Calculated properties

Q: What does MACE-MPA-0 (machine-learned potential) give for the Nb(Ta) defect in orthorhombic TaSi3C4 (space group Amm2) (1-in-4 replacement)?
A: The substitutional energy is -0.04 eV.